Calculated properties

crystal, case, method, remark, Bader charge of the Ti atom [e], total Bader charge of the ligands [e], outward displacement of the Ti atom [Å], length of the Ti atom's shortest bond to the surface [Å], number of the Ti atom's remaining bonds to the surface
unmodified anatase TiO2(101), "top Ti atom (originally bonded to 5 O) carrying 1 acnac (the surface has 1 H on its O atoms; acnac = 4-iminopent-2-en-2-olate), 1.55 nm² cell", r2SCAN+rVV10, a state may be metastable, 2.34, -0.52, 0.10, 1.87, 4